Crystal, Case, Functional, Remark, Transition level above valence band of Si (+1/0) [eV], Transition level above valence band of Si (0/-1) [eV]
interstitial H in the HfSiO4/Si(001) interface region, "0.1 Å into the Si from interface 2, the lower (001) face of Si against HfSiO4, bonded to 1 O at charge +1, bonded to 1 Si at charge -1", r²SCAN, one site in one model; a metastable level in HSE06; its rebonding leaves an atom further out short of a bond; the same calculation in HSE06 missed its lab check, 0.63, 0.31